LAK on r2SCAN geometries gives a Ga atom (bonded to 4 O; 2.58 Å from the defect) at interstitial H (charge +1; as a hydroxyl; nearest metals Ga at 2.3 Å, Ga at 2.4 Å, Ga at 2.6 Å, Zn at 2.6 Å and Ga at 3.1 Å) in amorphous Ga-Zn oxide (Ga:Zn = 5:1) (remark: such values missed their lab check; a learned potential made the glass) a ⁷¹Ga quadrupolar coupling constant C_Q of 14.3 MHz.
LAK on r2SCAN geometries predicts that a Ga atom (bonded to 4 O; 3.75 Å from the defect) (the lower in coupling of 2 such) at an O vacancy holding one H (charge -1; as H on metal; the missing O was bonded to 2 In and 1 Ga; nearest metals In at 2.0 Å, In at 2.1 Å, Ga at 2.1 Å, Zn at 2.7 Å and Zn at 3.2 Å) in amorphous In-Ga-Zn oxide (In:Ga:Zn = 2:1:1) (remark: such values missed their lab check; a learned potential made the glass; it may ionize in a larger cell; metals trap two of the electrons, and in HSE06 such forms are almost never as stable as charge +1) has a ⁷¹Ga quadrupolar coupling constant C_Q of -5.0 MHz.
HSE06 on r2SCAN geometries predicts that a Ga atom (bonded to 5 O at 1.86 to 2.05 Å) in amorphous phase of In-Ga-Zn-O with 3:2:1 cation stoichiometry (defect-free, quenched sample 4) (remark: such values missed their lab check; a learned potential made the glass) has a ⁷¹Ga quadrupolar coupling constant C_Q of -21.3 MHz.
LAK on r2SCAN geometries predicts that a Ga atom (bonded to 4 O; 3.98 Å from the defect) at an O vacancy holding one H (charge -1; as H on metal; the missing O was bonded to 1 In and 2 Ga; nearest metals Ga at 1.8 Å, In at 2.1 Å, Ga at 2.1 Å, Ga at 3.4 Å and Ga at 3.6 Å) in indium gallium oxide (amorphous, 1 In per 5 Ga) (remark: such values missed their lab check; a learned potential made the glass; metals trap two of the electrons, and in HSE06 such forms are almost never as stable as charge +1; the sign means little, as η is near 1) has a ⁷¹Ga quadrupolar coupling constant C_Q of 17.7 MHz.
HSE06 on r2SCAN geometries predicts that a Ga atom (bonded to 4 O; to 5 O without the defect; 2.49 Å from the defect) at interstitial H (charge -1; as a hydroxyl; nearest metals Ga at 2.3 Å, Ga at 2.5 Å, Ga at 2.5 Å, Ga at 2.6 Å and In at 3.0 Å) in indium gallium oxide (amorphous, 1 In per 2 Ga) (remark: such values missed their lab check; a learned potential made the glass; metals trap two of the electrons, and in HSE06 such forms are almost never as stable as charge +1; includes a lasting rearrangement of the glass) has a ⁷¹Ga quadrupolar coupling constant C_Q of 21.9 MHz.
LAK on r2SCAN geometries predicts that a Ga atom (bonded to 5 O; 3.61 Å from the defect) at interstitial H (charge -1; as a hydroxyl; nearest metals Zn at 2.4 Å, Zn at 2.6 Å, Zn at 2.6 Å, Zn at 2.6 Å and Zn at 2.7 Å) in gallium zinc oxide (amorphous, 1 Ga per 2 Zn) (remark: such values missed their lab check; a learned potential made the glass; metals trap two of the electrons, and in HSE06 such forms are almost never as stable as charge +1; includes a lasting rearrangement of the glass) has a ⁷¹Ga quadrupolar coupling constant C_Q of -7.7 MHz.
r2SCAN meta-GGA gives a Ga atom (bonded to 5 O; 3.19 Å from the defect) at an O vacancy holding one H (charge -1; as H on metal; the missing O was bonded to 1 In, 1 Ga and 1 Zn; nearest metals Zn at 2.2 Å, Ga at 2.2 Å, In at 2.5 Å, Ga at 2.8 Å and Zn at 3.1 Å) in amorphous In-Ga-Zn oxide (In:Ga:Zn = 1:4:1) (remark: such values missed their lab check; a learned potential made the glass; it may ionize in a larger cell; metals trap two of the electrons, and in HSE06 such forms are almost never as stable as charge +1) a ⁷¹Ga quadrupolar coupling constant C_Q of 23.3 MHz and an EFG asymmetry parameter η of 0.40.
HSE06 on r2SCAN geometries predicts that a Ga atom (bonded to 4 O; 3.65 Å from the defect) at an O vacancy holding one H (charge +1; as H on metal; the missing O was bonded to 2 Ga and 1 Zn; nearest metals Ga at 1.8 Å, Zn at 2.1 Å, Ga at 2.8 Å, Zn at 2.9 Å and Ga at 3.2 Å) in gallium zinc oxide (amorphous, 1 Ga per 1 Zn) (remark: such values missed their lab check; a learned potential made the glass) has a ⁷¹Ga quadrupolar coupling constant C_Q of 12.6 MHz.
r2SCAN meta-GGA predicts that a Ga atom (with a share of the trapped electrons; neighbours O at 1.88, 1.89 and 1.96 Å; nearest metal Ga at 2.39 Å; 1.73 Å from the defect) at an O vacancy with one H 3.7 Å away (charge -1; as H on metal; the missing O was bonded to 1 Ga and 3 Zn; the metals nearest to the vacant site are Ga at 1.3 Å, Ga at 1.7 Å, Zn at 2.3 Å, Zn at 3.3 Å and Zn at 3.4 Å) in amorphous phase of In-Ga-Zn-O with 1:3:6 cation stoichiometry (remark: such values missed their lab check; a learned potential made the glass; metals trap two of the electrons, and in HSE06 such forms are almost never as stable as charge +1) has a ⁷¹Ga quadrupolar coupling constant C_Q of -27.2 MHz and an EFG asymmetry parameter η of 0.35.
LAK on r2SCAN geometries predicts that a Ga atom (bonded to 4 O; 3.67 Å from the defect) at interstitial H (charge -1; as H on metal; nearest metals Ga at 1.7 Å, In at 2.0 Å, Ga at 2.6 Å, In at 3.6 Å and Ga at 3.7 Å) in indium gallium oxide (amorphous, 3 In per 1 Ga) (remark: such values missed their lab check; a learned potential made the glass; usually not the lowest form at this charge) has a ⁷¹Ga quadrupolar coupling constant C_Q of -20.4 MHz.
LAK on r2SCAN geometries predicts that a Ga atom (bonded to 4 O; 3.54 Å from the defect) at an O vacancy (charge 0; the missing O was bonded to 3 Ga; nearest metals Ga at 1.4 Å, Ga at 1.6 Å, Ga at 2.0 Å, Zn at 3.4 Å and Ga at 3.5 Å) in amorphous Ga-Zn oxide (Ga:Zn = 2:1) (remark: such values missed their lab check; a learned potential made the glass; the sign means little, as η is near 1) has a ⁷¹Ga quadrupolar coupling constant C_Q of -7.9 MHz.
r2SCAN meta-GGA gives a Ga atom (bonded to 4 O; 3.08 Å from the defect) at an O vacancy holding two H (charge 0; as two H on metals; the missing O was bonded to 2 In and 2 Ga; nearest metals Ga at 2.2 Å, In at 2.3 Å, In at 2.4 Å, Ga at 2.5 Å and In at 3.4 Å) in amorphous In-Ga-Zn oxide (In:Ga:Zn = 2:3:1) (remark: such values missed their lab check; a learned potential made the glass) a ⁷¹Ga quadrupolar coupling constant C_Q of 13.0 MHz and an EFG asymmetry parameter η of 0.77.
r2SCAN meta-GGA predicts that a Ga atom (bonded to 4 O; 3.48 Å from the defect) at an O vacancy (charge +2; the missing O was bonded to 3 Ga; nearest metals Ga at 1.9 Å, Ga at 2.1 Å, Ga at 2.4 Å, Ga at 3.5 Å and Ga at 3.5 Å) in amorphous Ga2O3 (remark: such values missed their lab check; a learned potential made the glass) has a ⁷¹Ga quadrupolar coupling constant C_Q of -13.2 MHz and an EFG asymmetry parameter η of 0.40.
HSE06 on r2SCAN geometries gives a Ga atom (bonded to 4 O; 3.90 Å from the defect) at interstitial H (charge -1; as H on metal; nearest metals In at 1.8 Å, In at 2.0 Å, In at 2.1 Å, Ga at 3.2 Å and In at 3.5 Å) in amorphous In-Ga oxide (In:Ga = 2:1) (remark: such values missed their lab check; a learned potential made the glass; usually not the lowest form at this charge) a ⁷¹Ga quadrupolar coupling constant C_Q of 20.3 MHz.
HSE06 on r2SCAN geometries predicts that a Ga atom (bonded to 4 O; 2.41 Å from the defect) at interstitial H (charge -1; as a hydroxyl; nearest metals Ga at 2.4 Å, In at 2.6 Å, In at 2.7 Å, In at 2.7 Å and In at 3.2 Å) in amorphous phase of In-Ga-Zn-O with 10:1:1 cation stoichiometry (remark: such values missed their lab check; a learned potential made the glass; metals trap two of the electrons, and in HSE06 such forms are almost never as stable as charge +1; includes a lasting rearrangement of the glass) has a ⁷¹Ga quadrupolar coupling constant C_Q of -21.3 MHz.
r2SCAN meta-GGA predicts that a Ga atom (bonded to 4 O; 2.58 Å from the defect) at interstitial H (charge +1; as a hydroxyl; nearest metals In at 2.6 Å, Ga at 2.6 Å, In at 2.7 Å, In at 3.1 Å and In at 3.2 Å) in amorphous phase of In-Ga-Zn-O with 2:1:3 cation stoichiometry (remark: such values missed their lab check; a learned potential made the glass; includes a lasting rearrangement of the glass) has a ⁷¹Ga quadrupolar coupling constant C_Q of 8.2 MHz and an EFG asymmetry parameter η of 0.74.
HSE06 on r2SCAN geometries predicts that a Ga atom (bonded to 4 O; 3.93 Å from the defect) at an O vacancy with one H 3.3 Å away (charge -1; as H on metal; the missing O was bonded to 2 Ga and 1 Zn; the metals nearest to the vacant site are In at 1.5 Å, Ga at 1.8 Å, Zn at 2.1 Å, In at 3.2 Å and Ga at 3.3 Å) in amorphous phase of In-Ga-Zn-O with 1:2:1 cation stoichiometry (remark: such values missed their lab check; a learned potential made the glass; metals trap two of the electrons, and in HSE06 such forms are almost never as stable as charge +1; the sign means little, as η is near 1) has a ⁷¹Ga quadrupolar coupling constant C_Q of -12.2 MHz.
LAK on r2SCAN geometries gives a Ga atom (bonded to 4 O; 3.38 Å from the defect) at interstitial H (charge +1; as a hydroxyl; nearest metals In at 2.5 Å, In at 2.6 Å, In at 2.7 Å, Ga at 2.8 Å and Ga at 2.8 Å) in indium gallium oxide (amorphous, 1 In per 1 Ga) (remark: such values missed their lab check; a learned potential made the glass; includes a lasting rearrangement of the glass; the sign means little, as η is near 1) a ⁷¹Ga quadrupolar coupling constant C_Q of 19.0 MHz.
r2SCAN meta-GGA predicts that a Ga atom (bonded to 4 O; 3.80 Å from the defect) at an O vacancy (charge 0; the missing O was bonded to 1 Ga and 3 Zn; nearest metals Ga at 1.5 Å, Zn at 1.6 Å, Zn at 2.7 Å, Zn at 2.8 Å and Zn at 3.1 Å) in amorphous Ga-Zn oxide (Ga:Zn = 1:5) (remark: such values missed their lab check; a learned potential made the glass) has a ⁷¹Ga quadrupolar coupling constant C_Q of 16.8 MHz and an EFG asymmetry parameter η of 0.15.
r2SCAN meta-GGA gives a Ga atom (bonded to 5 O; 3.70 Å from the defect) at interstitial H (charge -1; as H on metal; nearest metals In at 1.8 Å, Zn at 1.9 Å, Ga at 2.7 Å, Zn at 2.8 Å and In at 3.6 Å) in amorphous phase of In-Ga-Zn-O with 2:1:2 cation stoichiometry (remark: such values missed their lab check; a learned potential made the glass; usually not the lowest form at this charge; includes a lasting rearrangement of the glass; the sign means little, as η is near 1) a ⁷¹Ga quadrupolar coupling constant C_Q of 15.7 MHz and an EFG asymmetry parameter η of 0.90.
LAK on r2SCAN geometries gives a Ga atom (bonded to 4 O; 3.54 Å from the defect) at an O vacancy (charge +2; the missing O was bonded to 3 In; nearest metals In at 2.2 Å, In at 2.5 Å, In at 3.1 Å, Ga at 3.5 Å and In at 3.5 Å) in amorphous phase of In-Ga-Zn-O with 3:1:1 cation stoichiometry (remark: such values missed their lab check; a learned potential made the glass) a ⁷¹Ga quadrupolar coupling constant C_Q of -23.1 MHz.
HSE06 on r2SCAN geometries predicts that a Ga atom (bonded to 4 O; 3.64 Å from the defect) at interstitial H (charge -1; as a hydroxyl; nearest metals Ga at 2.6 Å, Ga at 2.7 Å, In at 2.9 Å, Ga at 3.0 Å and Ga at 3.4 Å) in amorphous InGaZnO4 (remark: such values missed their lab check; a learned potential made the glass; metals trap two of the electrons, and in HSE06 such forms are almost never as stable as charge +1; includes a lasting rearrangement of the glass) has a ⁷¹Ga quadrupolar coupling constant C_Q of 18.5 MHz.
HSE06 on r2SCAN geometries gives a Ga atom (bonded to 4 O; 2.62 Å from the defect) at interstitial H (charge -1; as a hydroxyl; nearest metals Zn at 2.6 Å, In at 2.6 Å, Ga at 2.6 Å, Zn at 2.6 Å and Ga at 2.7 Å) in amorphous phase of In-Ga-Zn-O with 5:1:3 cation stoichiometry (remark: such values missed their lab check; a learned potential made the glass; it may ionize in a larger cell; metals trap two of the electrons, and in HSE06 such forms are almost never as stable as charge +1; includes a lasting rearrangement of the glass) a ⁷¹Ga quadrupolar coupling constant C_Q of 10.6 MHz.
HSE06 on r2SCAN geometries predicts that a Ga atom (neighbours O at 1.84, 1.86 and 1.89 Å; H at 1.52 Å; nearest metal In at 3.05 Å; 1.52 Å from the defect) at an O vacancy with one H 2.2 Å away (charge -1; as H on metal; the missing O was bonded to 2 In and 2 Ga; the metals nearest to the vacant site are In at 1.5 Å, Zn at 1.7 Å, In at 2.3 Å, Ga at 2.8 Å and Ga at 3.7 Å) in amorphous phase of In-Ga-Zn-O with 4:2:3 cation stoichiometry (remark: such values missed their lab check; a learned potential made the glass; metals trap two of the electrons, and in HSE06 such forms are almost never as stable as charge +1) has a ⁷¹Ga quadrupolar coupling constant C_Q of -26.3 MHz and an EFG asymmetry parameter η of 0.38.